First-principles data

## TiVRuSi2 (space group Pmc21)
r²SCAN results
V–neighbour distance averaged over the 15 closest atoms: 2.870 Å

## YbHg (space group Pm-3m), (110) face, 15.6 Å slab
GGA-PBEsol results
remark: doubtful
density of states N(E) averaged over approximately EF ± 0.2 eV: 2.250 states/eV per atom

## Rh3GeBi2 (space group Cmc21), (010) surface, 10.1 Å film
r²SCAN results
average nearest-neighbor distance: 2.519 Å
height difference between the highest and lowest nuclei in the film: 8.932 Å
shortest interatomic distance d_min: 2.381 Å

## orthorhombic CaGe2O5, vanadium replacing Ge (6-fold site), 1 in every 8 substituted
HSE results
remark: doubtful
theoretical widest DOS gap near the Fermi level EF: 3.539 eV

## Ca3RhZn3 (space group P-1), Al_Zn (3-fold site), 1 in every 12 substituted
PBEsol+DMFT results
long-time d-shell moment in the paramagnet (maximum over sites): 0.031 μB
largest instantaneous d-shell moment m_inst: 0.943 μB

## ordered Hf0.25Zr0.75S2 (space group R-3m), two-dimensional (2D) nanosheet, 2-layer
rVV10 results
theoretical Eg (direct): 1.064 eV

## Zr2V2Cu3AgGa8 (space group Fmm2)
GGA-PBEsol results
density of states N(E) averaged over approximately EF ± 0.4 eV: 0.587 states/eV per atom
energy relative to the composition-weighted average of ZrVCu2Ga4 and ZrVAg2Ga4 in their P4mm forms: 15.09 meV atom⁻¹

## RuIr4 (space group R-3m)
HSE results
remark: doubtful: it includes the strain energy of another functional's geometry
formation energy from the elements: 0.00 eV atom⁻¹

## MnCoGe (space group P63/mmc), Rh_Co, 1 in every 12 substituted
MACE-MPA-0 (machine-learned potential) results
substitutional energy: -0.14 eV

## orthorhombic CaVO3 (space group Pnma), (100) surface, 8.0 Å film
HSE results
remark: doubtful: it includes the strain energy of another functional's geometry
E_surf: 0.22 J/m2

## CaMg5Sc4 (space group P4/mmm), Sc_Mg^× (site 1 of 3), relative to the pure elements, supercell of 40 atoms
LDA results
remark: doubtful: it includes the strain energy of another functional's geometry
energy of formation: 0.46 eV

## ordered W0.75Mo0.25S1.75Se0.25 (space group Pm)
r2SCAN+D3(BJ) results
length of lattice vector a: 6.501 Å
unit cell dimension b: 3.186 Å
lattice parameter c: 11.04 Å
density ρ: 7.197 g/cm^3
average nearest-neighbor distance: 2.412 Å
∠(a, c) of the conventional cell: 106.3 °

## Zr4CN (space group I41md)
r²SCAN results
length of lattice vector a: 7.717 Å
lattice parameter c: 6.710 Å
density ρ: 6.499 g/cm^3
average nearest-neighbor distance: 2.276 Å
shortest interatomic distance d_min: 2.259 Å

## LaScPd6 (space group P4/mmm), Au_Pd (next to 8 Pd and 4 Sc), 1 in every 24 substituted
HSE results
density of states N(E) averaged over approximately EF ± 0.4 eV: 0.218 states/eV per atom

## TiPt7 (space group C2/m)
r2SCAN+SOC results
density of states N(E) averaged over approximately EF ± 0.4 eV: 0.788 states/eV per atom

## Bi2In2Ga2Se9 (space group C2/m)
optB86b-vdW results
remark: doubtful: the gap is so narrow that the bands may be crossed or inverted
theoretical energy gap: 0.13 eV